Computed values

A Ga atom (bonded to 5 O; to 4 O without the defect; 2.63 Å from the defect) at interstitial H (charge +1; as a hydroxyl; nearest metals Ga at 2.6 Å, Zn at 2.7 Å, In at 2.7 Å, In at 3.0 Å and In at 3.0 Å) in amorphous InGaZnO₄ quenched at 270 K/ps was studied in r2SCAN meta-GGA (remark: not checked against measurements; a learned potential made the glass; includes a lasting rearrangement of the glass; without the cell's charged background, about 0.2 eV higher per unit of positive charge; with the core hole its sign may differ), where its initial-state Ga 1s binding energy relative to the average for gallium in the defect-free film equals 0.32 eV and its change in the atom's initial-state Ga 1s binding energy on introducing the defect equals 0.09 eV.